YLa3Sb4 (Cmmm, orthorhombic), neutral helium in an interstitial position, 32-atom cell by r2SCAN meta-GGA → electronic DOS in a window of about ±0.4 eV centered on the Fermi energy 0.106 states/eV per atom
Bi4Y5S (I4/m, tetragonal) by SOGGA (remark: doubtful: it includes the strain energy of another functional's geometry) → ΔH_f -1.11 eV atom⁻¹